Calculated properties

HgBeSe2 (I-42d) was studied in r²SCAN, where its E_form equals -0.6 eV atom⁻¹.